Simulation summary

r²SCAN run on a-InGaZnO4 (cooling rate 3 K/ps), O atom (bonded to 1 In, 1 Ga and 2 Zn; 3.41 Å from the defect) at an O vacancy with one H 2.2 Å away (charge -1; as H on metal; the missing O was bonded to 1 In, 1 Ga and 2 Zn; the metals nearest to the vacant site are Ga at 1.7 Å, Zn at 1.8 Å, Zn at 2.3 Å, In at 2.4 Å and Zn at 2.9 Å) (remark: not checked against measurements; a learned potential made the glass; metals trap two of the electrons, and in HSE06 such forms are almost never as stable as charge +1; without the cell's charged background, about 0.2 eV higher per unit of positive charge; with the core hole its sign may differ) finished: initial-state O 1s core-level binding energy shift relative to the O average in the defect-free film = 0.34 eV, initial-state O 1s core-level binding energy shift relative to the same atom in the defect-free structure = -0.12 eV
PBE0-D3(BJ)/SMD//B3LYP-D4 run on splitting of the Si–Si bond of the SiGe model cluster Si(OH)3-Si(SiH3)2GeH3 in water with HF2⁻ as the etching species, 3 additional explicit water molecules, 1 M etchant, associative mechanism (remark: this method missed its lab check) finished: G_rel of the product complex (25 °C, reference: infinitely separated reactants) = -77.0 kJ mol⁻¹
r²SCAN with HSE06 band edges run on Ga3AlP4 (P-43m, #215), rhenium-for-aluminum substitution, chemically ordered alloy (remark: a charge may not be stable) finished: most positive thermodynamically stable charge state = 2 e
transition-state theory with Eckart tunneling on ωB97M-V//ωB97X-D3(BJ) run on B(CH3)3 + NH2 → B(CH2)(CH3)2 + NH3 (abstraction, gas phase) finished: base-10 logarithm of the high-pressure-limit probability of reaction per collision at 100 °C = -6.7, base-10 logarithm of the high-pressure-limit probability of reaction per collision at 200 °C = -6.2, base-10 logarithm of the high-pressure-limit probability of reaction per collision at 300 °C = -5.7, base-10 logarithm of the high-pressure-limit probability of reaction per collision at 400 °C = -5.4
rev-vdW-DF2 run on *CH2C(O)CHCC + *O → *CHC(O)CHCC + *OH on Rh(100) (remark: the barrier may be too low, as DFT didn't follow the whole path) finished: d_TS(C-H), breaking bond = 1.57 Å, H-O bond length in the transition state (forming bond) = 1.11 Å, transition-state imaginary-mode wavenumber with immobile slab atoms, sign dropped = 608 cm^-1, net adsorbate charge at the transition state from Bader analysis = -1.45 e, zero-point energy contribution to the forward activation barrier = -0.11 eV
r²SCAN+rVV10 run on (101) face of α-cristobalite (SiO2) bearing 4.9 single silanols (≡Si–OH) per square nanometre, reaction O-H* + B(OiPr)3 → O-B(OiPr)2* + iPrOH (first ligand exchange), lateral cell size 1.63 nm² finished: top of the slab's occupied states referenced to vacuum after the step once any gaseous product has left = -7.11 eV, position of the reacted slab's lowest empty electronic state relative to E_vac after release of any product gas = -1.22 eV, change in outward dipole moment per cell from the pre-reaction to the post-reaction surface (any gaseous product removed) = 0.33 e Å
PBEsol on r²SCAN geometries run on titanium carbosilicide (P63/mmc, #194), antimony-for-titanium substitution, most stable of the symmetry-inequivalent sites (remark: not checked against measurements) finished: Sb impurity formation energy, referenced to bulk Sb and bulk Ti = 5.55 eV
r²SCAN+rVV10 run on a Si dangling bond (backed by two Si and one O) near the interface of SiO2 on Si(001) (model 3), 0.7 Å into the Si from interface 2, total charge 0, reaction: Si-H + H′2 → Si-H′ + HH′ (remark: one path at one site in one model; the same calculation in HSE06 missed its lab check) finished: activation energy of the forward reaction = 1.46 eV
PBEsol with a finer k-mesh on r²SCAN+rVV10 geometries run on ferroelectric Pca2_1 Hf0.5Zr0.5O2(111) film sandwiched between Ru(0001) electrodes under short-circuit conditions, 6 cation planes thick, ordered alloy, hcp Ru strained to fit the film, abrupt single-domain model, polarization counted from cubic fluorite, with Mo in place of the metal of the electrode's first plane at its top interface, at the top electrode (remark: the same calculation in r2SCAN+rVV10 missed its lab check; includes any change in the interface's bonding) finished: n-type Schottky barrier for P away from the electrode relative to P toward it = -0.11 eV
r²SCAN+rVV10 on rescaled r²SCAN geometries run on HfN (Fm-3m), interstitial I, most stable site, I takes a site of N and pushes that atom out, I next to 6 Hf and 12 N, host N displaced off the lattice sites, I taken from I2 gas (remark: not checked against measurements; the lowest interstitial has a host atom off its site, which may take a high barrier to reach; the small cell strains the interstitial, raising its energy) finished: solution energy E_sol excluding zero-point energy = 14.13 eV, solution energy including r2SCAN zero-point energy = 14.17 eV
transition-state theory on PBEsol with r²SCAN+rVV10's prefactor run on single Cu adatom at a triangular-microfacet step edge (B step) on the (0001) face of Zn (remark: the same calculation in r2SCAN+rVV10 missed its lab check on barriers; the prefactor is assumed, and may be tenfold off; only a scale, as the barrier is under 3 kT) finished: single-path rate of adatom descent at the step via atomic exchange at 25 °C = 7.8e+11 s⁻¹, single-path rate of adatom descent at the step via atomic exchange at 100 °C = 9.9e+11 s⁻¹, single-path rate of adatom descent at the step via atomic exchange at 250 °C = 1.3e+12 s⁻¹, single-path rate of adatom descent at the step via atomic exchange at 400 °C = 1.5e+12 s⁻¹
r²SCAN+rVV10 run on one adsorbed B atom on an Nb(110) substrate (remark: not checked against measurements; one such structure, met by chance) finished: adsorption energy relative to the gas-phase atom after incorporation into or restructuring of the surface = -6.435 eV
binary-encounter-Bethe (BEB) theory on G0W0 levels//ωB97X-D3(BJ) run on gaseous SbEt2, name: diethylantimony (remark: not checked against measurements) finished: total EI cross section (50 eV) = 17.3 Å², total EI cross section (70 eV) = 17.6 Å², total EI cross section (100 eV) = 16.6 Å², total EI cross section (200 eV) = 12.6 Å², total EI cross section (500 eV) = 7.14 Å², total EI cross section (1000 eV) = 4.26 Å²
transition-state theory with Eckart tunneling on r²SCAN-D4//ωB97X-D3(BJ) run on gas-phase protolysis MoO2(acac)2 + CH3CH(CH3)OH → MoO2(CH3CH(CH3)O)(acac) + Hacac, Hacac: acetylacetone (enol), acac: acetylacetonate (remark: the same calculation in ωB97M-V missed its lab check on rates; overstated, as the saddle lies below the reactants) finished: log₁₀ of the rate coefficient in cm³ molecule⁻¹ s⁻¹ at 100 °C in the high-pressure limit = -12.6, log₁₀ of the rate coefficient in cm³ molecule⁻¹ s⁻¹ at 200 °C in the high-pressure limit = -13.4, log₁₀ of the rate coefficient in cm³ molecule⁻¹ s⁻¹ at 300 °C in the high-pressure limit = -13.8, log₁₀ of the rate coefficient in cm³ molecule⁻¹ s⁻¹ at 400 °C in the high-pressure limit = -14.1
r²SCAN+rVV10 run on low-k organosilicate glass (SiCOH) with a 1:1 CH3:Si ratio (Si22C22O33H66 supercell), reaction Si-O + H2S → Si-SH + H-O of one molecule with one Si-O bond, a single typical 1.63 Å bond between the attacked Si (bound to 3 O, 1 C) and the leaving O (bound to 2 Si, bond angle 133°) (remark: this method missed its lab check on reaction energies; the glass is a bond-switching model) finished: ΔG_r (T = 25 °C, p_i = 1 bar for every gas) = 1.40 eV, ΔG_r (T = 400 °C, p_i = 1 bar for every gas) = 1.99 eV, ΔG_r (T = 900 °C, p_i = 1 bar for every gas) = 2.72 eV
LAK on r²SCAN geometries run on BP (F-43m) with S on 6.25% of the P sites (2.7×10²¹ cm⁻³), periodic array of neutral dopants, at the undoped r2SCAN lattice, no spin-orbit coupling (remark: not checked against measurements) finished: Fermi energy measured from the bottom of the conduction band in the dopant-free host with as many added electrons and a uniform neutralizing background = 0.462 eV
collision-limit rate theory on CCSD(T)//ωB97X-D3(BJ) run on the gas-phase protolysis InF3 + H2O2 → In(OOH)F2 + HF (remark: the same calculation in ωB97M-V missed its lab check on rates; no saddle was found, and the real rate may be far lower) finished: upper-bound log₁₀[k_∞(100 °C)/(cm³ molec⁻¹ s⁻¹)] = -11.2, upper-bound log₁₀[k_∞(200 °C)/(cm³ molec⁻¹ s⁻¹)] = -10.8, upper-bound log₁₀[k_∞(300 °C)/(cm³ molec⁻¹ s⁻¹)] = -10.6, upper-bound log₁₀[k_∞(400 °C)/(cm³ molec⁻¹ s⁻¹)] = -10.4
transition-state theory on RPBE with r²SCAN+rVV10's prefactor run on Pd monomer at an A step (square microfacet) on Au(111) (remark: the same calculation in r2SCAN+rVV10 missed its lab check on barriers; only a scale, as the barrier is under 3 kT) finished: terrace hopping rate per path at 400 °C = 1.4e+11 s⁻¹
r²SCAN+rVV10 run on 6-cation-layer rutile (P42/mnm) TiO2(110) slab in vacuum, dopants in the second cation layer: 1 Ba for Ti and 1 O vacancy in a bare 2×1 cell of 38 Å² (remark: this method missed its lab check) finished: barium segregation energy from the film interior, negative if favorable = -0.721 eV per Ba
RPBE on r²SCAN geometries run on excess K atom in non-crystalline ZrB2, starting positions at the largest voids, after relaxation, mean over sites (remark: not checked against measurements; a learned potential made the glass) finished: formation energy in the K-rich limit (bulk K reference) = 4.43 eV
HSE06 run on H interstitial near the amorphous La2O3/amorphous SiO2 interface, a-La2O3 side, 2.8 Å from interface 1, nearest neighbors 1 La and 1 O (q = +1), 4 La (q = -1) (remark: one site in one model; shallow levels aren't counted; its depth differs with its charge) finished: preferred charge state for a Fermi level at the valence band top of amorphous La2O3 = 1 e, equilibrium charge state at E_F = E_C in a-La2O3 = -1 e
r²SCAN run on amorphous In-Ga-Zn oxide (In:Ga:Zn = 1:3:6), O atom (bonded to 1 In, 1 Ga and 1 Zn; 3.30 Å from the defect) at an O vacancy (charge +2; the missing O was bonded to 4 Zn; nearest metals Zn at 2.1 Å, Zn at 2.6 Å, Zn at 2.8 Å, Zn at 2.9 Å and Ga at 3.5 Å) (remark: such values missed their lab check; a learned potential made the glass) finished: ¹⁷O quadrupolar coupling constant C_Q = 5.09 MHz, quadrupole asymmetry parameter η = 0.10
LAK on r²SCAN geometries run on amorphous In-Zn oxide (In:Zn = 1:2), Zn atom (bonded to 4 O; to 5 O without the defect; 3.81 Å from the defect) at an O vacancy holding one H (charge +1; as H on metal; the missing O was bonded to 3 In and 2 Zn; nearest metals Zn at 1.9 Å, In at 2.1 Å, In at 2.5 Å, In at 2.7 Å and Zn at 2.7 Å) (remark: such values missed their lab check; a learned potential made the glass) finished: ⁶⁷Zn quadrupolar coupling constant C_Q = 22.8 MHz
r²SCAN on HSE06 geometries run on monoclinic hafnium(IV) oxide (P21/c, #14), silicon-tungsten pair (Si(Hf)–W(Hf)), charge -2, spin 1, about C1 symmetry, nucleus: Hf with 7 O at 2.07 to 2.22 Å, 3.16 Å from the atom with the most spin (remark: may be spin-contaminated) finished: spin density integrated over the atom's Voronoi cell = 0.003 electrons